Computed values

amorphous indium zinc oxide with an atomic In:Zn ratio of 1:1, In atom (with a share of the trapped electrons; neighbours O at 2.15, 2.28, 2.28 and 2.30 Å; nearest metal In at 2.96 Å; 5.11 Å from the defect) at interstitial H (charge -1; as a hydroxyl; nearest metals Zn at 2.6 Å, Zn at 2.6 Å, In at 2.7 Å, In at 2.7 Å and Zn at 3.0 Å); DFT-r2SCAN (remark: not checked against measurements; a learned potential made the glass; it may ionize in a larger cell; metals trap two of the electrons, and in HSE06 such forms are almost never as stable as charge +1; includes a lasting rearrangement of the glass; without the cell's charged background, about 0.2 eV higher per unit of positive charge; with the core hole its sign may differ); In 1s XPS binding energy shift (initial-state approximation) referenced to the mean of all In sites in the defect-free film: 0.70 eV; initial-state In 1s core-level shift (CLS) from the same atom's binding energy in the pristine structure: 0.26 eV
a-In–Ga–Zn–O with cation ratio In:Ga:Zn = 5:1:3, In atom (bonded to 5 O; to 6 O without the defect; 3.12 Å from the defect) at interstitial H (charge -1; as a hydroxyl; nearest metals In at 2.5 Å, In at 2.6 Å, In at 2.6 Å, Ga at 2.7 Å and Zn at 3.0 Å); DFT-r2SCAN (remark: not checked against measurements; a learned potential made the glass; it may ionize in a larger cell; metals trap two of the electrons, and in HSE06 such forms are almost never as stable as charge +1; without the cell's charged background, about 0.2 eV higher per unit of positive charge; with the core hole its sign may differ); In 1s XPS binding energy shift (initial-state approximation) referenced to the mean of all In sites in the defect-free film: -0.10 eV; initial-state In 1s core-level shift (CLS) from the same atom's binding energy in the pristine structure: 0.35 eV
a-In–Ga–Zn–O with cation ratio In:Ga:Zn = 3:1:2, In atom (neighbours O at 2.08, 2.16, 2.20 and 2.29 Å; H at 1.79 Å; nearest metal In at 3.01 Å; 1.79 Å from the defect) at an O vacancy holding two H (charge 0; as two H on metals; the missing O was bonded to 4 In; nearest metals In at 2.1 Å, In at 2.2 Å, In at 2.5 Å, In at 2.5 Å and Ga at 3.6 Å); DFT-r2SCAN (remark: not checked against measurements; a learned potential made the glass; with the core hole its sign may differ); In 1s XPS binding energy shift (initial-state approximation) referenced to the mean of all In sites in the defect-free film: 0.38 eV; initial-state In 1s core-level shift (CLS) from the same atom's binding energy in the pristine structure: -0.28 eV
amorphous In-Ga-Zn oxide (In:Ga:Zn = 3:1:1), In atom (bonded to 6 O; 3.64 Å from the defect) at an O vacancy holding two H (charge +2; as one H on metal and a hydroxyl; the missing O was bonded to 2 In and 1 Ga; nearest metals Ga at 1.7 Å, In at 2.3 Å, In at 2.9 Å, In at 3.3 Å and Zn at 3.4 Å); DFT-r2SCAN (remark: not checked against measurements; a learned potential made the glass; includes a lasting rearrangement of the glass; without the cell's charged background, about 0.2 eV higher per unit of positive charge; with the core hole its sign may differ); In 1s XPS binding energy shift (initial-state approximation) referenced to the mean of all In sites in the defect-free film: -0.20 eV; initial-state In 1s core-level shift (CLS) from the same atom's binding energy in the pristine structure: 0.13 eV
amorphous InGaZnO4 (cooled at 3 K/ps), In atom (bonded to 6 O; 3.87 Å from the defect) at interstitial H (charge -1; as a hydroxyl; nearest metals Ga at 2.4 Å, Ga at 2.4 Å, Zn at 2.6 Å, Ga at 3.2 Å and Ga at 3.3 Å); DFT-r2SCAN (remark: not checked against measurements; a learned potential made the glass; it may ionize in a larger cell; metals trap two of the electrons, and in HSE06 such forms are almost never as stable as charge +1; without the cell's charged background, about 0.2 eV higher per unit of positive charge; with the core hole its sign may differ); In 1s XPS binding energy shift (initial-state approximation) referenced to the mean of all In sites in the defect-free film: 0.11 eV; initial-state In 1s core-level shift (CLS) from the same atom's binding energy in the pristine structure: -0.01 eV
a-In–Ga–Zn–O with cation ratio In:Ga:Zn = 2:1:2, In atom (bonded to 5 O; 2.54 Å from the defect) at interstitial H (charge -1; as a hydroxyl; nearest metals Zn at 2.4 Å, In at 2.5 Å, Zn at 2.6 Å, Zn at 3.0 Å and In at 3.0 Å); DFT-r2SCAN (remark: not checked against measurements; a learned potential made the glass; it may ionize in a larger cell; metals trap two of the electrons, and in HSE06 such forms are almost never as stable as charge +1; includes a lasting rearrangement of the glass; without the cell's charged background, about 0.2 eV higher per unit of positive charge; with the core hole its sign may differ); In 1s XPS binding energy shift (initial-state approximation) referenced to the mean of all In sites in the defect-free film: 0.15 eV; initial-state In 1s core-level shift (CLS) from the same atom's binding energy in the pristine structure: 0.18 eV
amorphous In-Ga-Zn oxide (In:Ga:Zn = 5:1:6), In atom (neighbours O at 2.11, 2.11, 2.12, 2.18 and 2.18 Å; nearest metal Zn at 3.02 Å; 2.19 Å from the defect) at an O vacancy (charge +2; the missing O was bonded to 2 In and 2 Zn; nearest metals Zn at 2.1 Å, In at 2.2 Å, In at 2.3 Å, Zn at 2.4 Å and Zn at 3.2 Å); DFT-r2SCAN (remark: not checked against measurements; a learned potential made the glass; without the cell's charged background, about 0.2 eV higher per unit of positive charge; with the core hole its sign may differ); In 1s XPS binding energy shift (initial-state approximation) referenced to the mean of all In sites in the defect-free film: 0.13 eV; initial-state In 1s core-level shift (CLS) from the same atom's binding energy in the pristine structure: 0.57 eV
amorphous In-Ga oxide (In:Ga = 2:1), In atom (bonded to 4 O; to 5 O without the defect; 2.53 Å from the defect) at an O vacancy holding one H (charge +1; as H on metal; the missing O was bonded to 4 In; nearest metals In at 2.2 Å, In at 2.2 Å, In at 2.5 Å, In at 2.6 Å and Ga at 3.6 Å); DFT-r2SCAN (remark: not checked against measurements; a learned potential made the glass; without the cell's charged background, about 0.2 eV higher per unit of positive charge; with the core hole its sign may differ); In 1s XPS binding energy shift (initial-state approximation) referenced to the mean of all In sites in the defect-free film: 0.41 eV; initial-state In 1s core-level shift (CLS) from the same atom's binding energy in the pristine structure: 0.39 eV
amorphous indium zinc oxide with an atomic In:Zn ratio of 1:2, In atom (bonded to 5 O; 3.21 Å from the defect) at interstitial H (charge -1; as a hydroxyl; nearest metals Zn at 2.3 Å, Zn at 2.4 Å, In at 2.8 Å, Zn at 3.0 Å and In at 3.0 Å); DFT-r2SCAN (remark: not checked against measurements; a learned potential made the glass; it may ionize in a larger cell; metals trap two of the electrons, and in HSE06 such forms are almost never as stable as charge +1; without the cell's charged background, about 0.2 eV higher per unit of positive charge; with the core hole its sign may differ); In 1s XPS binding energy shift (initial-state approximation) referenced to the mean of all In sites in the defect-free film: -0.24 eV; initial-state In 1s core-level shift (CLS) from the same atom's binding energy in the pristine structure: -0.17 eV
amorphous In-Ga-Zn oxide (In:Ga:Zn = 2:3:1), In atom (bonded to 4 O; to 5 O without the defect; 2.72 Å from the defect) at an O vacancy (charge 0; the missing O was bonded to 2 In and 2 Ga; nearest metals Ga at 1.7 Å, In at 1.9 Å, Ga at 2.6 Å, In at 2.7 Å and Ga at 3.6 Å); DFT-r2SCAN (remark: not checked against measurements; a learned potential made the glass; with the core hole its sign may differ); In 1s XPS binding energy shift (initial-state approximation) referenced to the mean of all In sites in the defect-free film: 0.13 eV; initial-state In 1s core-level shift (CLS) from the same atom's binding energy in the pristine structure: 0.25 eV
amorphous indium zinc oxide with an atomic In:Zn ratio of 1:5, In atom (bonded to 5 O; 3.41 Å from the defect) at interstitial H (charge -1; as a hydroxyl; nearest metals Zn at 2.0 Å, Zn at 2.3 Å, Zn at 2.5 Å, Zn at 2.5 Å and Zn at 2.8 Å); DFT-r2SCAN (remark: not checked against measurements; a learned potential made the glass; it may ionize in a larger cell; metals trap two of the electrons, and in HSE06 such forms are almost never as stable as charge +1; without the cell's charged background, about 0.2 eV higher per unit of positive charge; with the core hole its sign may differ); In 1s XPS binding energy shift (initial-state approximation) referenced to the mean of all In sites in the defect-free film: 0.28 eV; initial-state In 1s core-level shift (CLS) from the same atom's binding energy in the pristine structure: 0.07 eV
amorphous In-Ga-Zn oxide (In:Ga:Zn = 3:2:1), In atom (bonded to 6 O; 3.75 Å from the defect) at an O vacancy (charge 0; the missing O was bonded to 1 In, 1 Ga and 1 Zn; nearest metals Zn at 1.6 Å, Ga at 1.6 Å, In at 2.2 Å, Ga at 3.2 Å and Ga at 3.7 Å); DFT-r2SCAN (remark: not checked against measurements; a learned potential made the glass; with the core hole its sign may differ); In 1s XPS binding energy shift (initial-state approximation) referenced to the mean of all In sites in the defect-free film: -0.20 eV; initial-state In 1s core-level shift (CLS) from the same atom's binding energy in the pristine structure: -0.34 eV
amorphous In-Ga-Zn oxide (In:Ga:Zn = 2:1:1), In atom (bonded to 5 O and 1 H; to 5 O without the defect; 2.30 Å from the defect) at an O vacancy holding one H (charge -1; as H on metal; the missing O was bonded to 1 In, 1 Ga and 1 Zn; nearest metals Ga at 1.5 Å, In at 1.9 Å, Zn at 2.4 Å, Ga at 3.4 Å and Ga at 3.6 Å); DFT-r2SCAN (remark: not checked against measurements; a learned potential made the glass; it may ionize in a larger cell; metals trap two of the electrons, and in HSE06 such forms are almost never as stable as charge +1; without the cell's charged background, about 0.2 eV higher per unit of positive charge; with the core hole its sign may differ); In 1s XPS binding energy shift (initial-state approximation) referenced to the mean of all In sites in the defect-free film: 0.02 eV; initial-state In 1s core-level shift (CLS) from the same atom's binding energy in the pristine structure: 0.03 eV
amorphous indium gallium oxide with an atomic In:Ga ratio of 1:5, In atom (bonded to 6 O; to 5 O without the defect; 2.98 Å from the defect) at interstitial H (charge -1; as a hydroxyl; nearest metals In at 2.5 Å, Ga at 2.6 Å, Ga at 2.6 Å, In at 3.0 Å and Ga at 3.2 Å); DFT-r2SCAN (remark: not checked against measurements; a learned potential made the glass; metals trap two of the electrons, and in HSE06 such forms are almost never as stable as charge +1; without the cell's charged background, about 0.2 eV higher per unit of positive charge; with the core hole its sign may differ); In 1s XPS binding energy shift (initial-state approximation) referenced to the mean of all In sites in the defect-free film: -0.21 eV; initial-state In 1s core-level shift (CLS) from the same atom's binding energy in the pristine structure: -0.12 eV
amorphous In-Ga-Zn oxide (In:Ga:Zn = 4:1:1), In atom (bonded to 6 O; 2.80 Å from the defect) at interstitial H (charge -1; as a hydroxyl; nearest metals Zn at 2.5 Å, In at 2.5 Å, In at 2.7 Å, In at 2.8 Å and In at 3.0 Å); DFT-r2SCAN (remark: not checked against measurements; a learned potential made the glass; metals trap two of the electrons, and in HSE06 such forms are almost never as stable as charge +1; includes a lasting rearrangement of the glass; without the cell's charged background, about 0.2 eV higher per unit of positive charge; with the core hole its sign may differ); In 1s XPS binding energy shift (initial-state approximation) referenced to the mean of all In sites in the defect-free film: -0.33 eV; initial-state In 1s core-level shift (CLS) from the same atom's binding energy in the pristine structure: -0.25 eV
amorphous indium zinc oxide with an atomic In:Zn ratio of 2:1, In atom (neighbours O at 2.08, 2.08, 2.09, 2.21 and 2.25 Å; nearest metal In at 3.14 Å; 2.89 Å from the defect) at interstitial H (charge +1; as a hydroxyl; nearest metals Zn at 2.4 Å, In at 2.6 Å, Zn at 2.8 Å, In at 2.9 Å and In at 2.9 Å); DFT-r2SCAN (remark: not checked against measurements; a learned potential made the glass; without the cell's charged background, about 0.2 eV higher per unit of positive charge; with the core hole its sign may differ); In 1s XPS binding energy shift (initial-state approximation) referenced to the mean of all In sites in the defect-free film: 0.23 eV; initial-state In 1s core-level shift (CLS) from the same atom's binding energy in the pristine structure: 0.47 eV